- Br-transfer step from adsorbed AlH₃Br to the Mo(110) surface, AlH₃Br* → AlH₃* + Br*: r²SCAN+rVV10//rev-vdW-DF2 (remark: the same calculation in rev-vdW-DF2 missed its lab check; a bond is so stretched that an adsorbate may be little more than its pieces; no saddle, as the path falls straight to the products; further bonds break past the saddle) energy barrier of the proposed pathway from the adsorbed reactant 0.14 eV